DFT results

ωB97X-D3(BJ) predicts that an intermediate in the gas-phase exchange of ligands between TiI4 and Al(CH3)2Cl to give TiClI3 and Al(CH3)2I (singlet spin state, old bonds retained alongside the new) has a r(Al–I) for the bond made in the reaction of 2.65 Å and a Mayer bond index of the Al-I bond that the reaction creates of 0.55.